DFT results

compound; system; method; remark; C_Q(⁹¹Zr) [MHz]
baddeleyite (ZrO2); Os_Zr defect, charge +3, spin 1/2, about C1 symmetry, nucleus: Zr with 7 O at 2.04 to 2.30 Å, 3.48 Å from the atom with the most spin; DD-PBE0 on HSE06 geometries; not checked against measurements; -36.4